First-principles data

When rhombohedral CaNi4S8 (R-3m) is calculated with PBE (remark: not the ground state), the density of states N(E) averaged over approximately EF ± 0.4 eV is 0.503 states/eV per atom, the spin polarization ratio near the Fermi energy is 32.47 % and the maximum local spin moment is 0.884 μB.
We ran PBE on cubic Ge3NbSe8 (Pm-3m) (under 4.5 GPa pressure) and found that its density of states N(E) averaged over approximately EF ± 0.4 eV is 0.623 states/eV per atom.
When Ti2VMoSi8 (C222) (+4.5% shear strain between [100] and [001]) is calculated with LDA, the density of states N(E) averaged over approximately EF ± 0.4 eV is 0.361 states/eV per atom, the energy relative to the unstrained structure is 11.80 meV/atom and the σ_shear is 6.405 GPa.
When MnVO4 (P21/c) is calculated with WC, the density of states N(E) averaged over approximately EF ± 0.4 eV is 0.343 states/eV per atom, the spin polarization ratio near the Fermi energy is 55.92 % and the maximum local spin moment is 3.017 μB.
We ran r2SCAN on orthorhombic HfZrNb2O8 (Pmm2) (remark: doubtful: the average over energy may be far from the value at the Fermi level itself, and can even change the other way) and found that its density of states N(E) averaged over approximately EF ± 0.4 eV is 0.509 states/eV per atom.
We ran r2SCAN+rVV10 on orthorhombic Ti4V4CN7 (Amm2) (remark: doubtful) and found that its density of states N(E) averaged over approximately EF ± 0.4 eV is 0.500 states/eV per atom, its spin polarization ratio near the Fermi energy is 25.52 % and its maximum local spin moment is 1.441 μB.
When trigonal VNbN2 (P3m1) (under 10 GPa pressure) is calculated with r2SCAN+rVV10, the density of states N(E) averaged over approximately EF ± 0.4 eV is 0.545 states/eV per atom.
We ran PBE+D3(BJ) on ScBN2 (Cm) and found that its density of states N(E) averaged over approximately EF ± 0.4 eV is 0.102 states/eV per atom.
We ran PBEsol on body-centered tetragonal indium (remark: doubtful) and found that its density of states N(E) averaged over approximately EF ± 0.4 eV is 0.488 states/eV per atom.
When hexagonal Mg2Ni (P6222) (+1.5% biaxial strain in the (10-10) plane, other dimensions held) is calculated with PBEsol, the density of states N(E) averaged over approximately EF ± 0.4 eV is 0.513 states/eV per atom, the energy relative to the unstrained structure is 3.767 meV/atom and the avg. in-plane stress (+ = tension) is 2.386 GPa.
When FePO4 (Cmcm) is calculated with PBEsol (remark: doubtful: the average over energy may be far from the value at the Fermi level itself, and can even change the other way), the density of states N(E) averaged over approximately EF ± 0.4 eV is 0.253 states/eV per atom and the spin polarization ratio near the Fermi energy is -16.33 %.
When Li4Fe3NiO8 (R-3m) is calculated with WC (remark: doubtful), the density of states N(E) averaged over approximately EF ± 0.4 eV is 0.628 states/eV per atom and the spin polarization ratio near the Fermi energy is -63.67 %.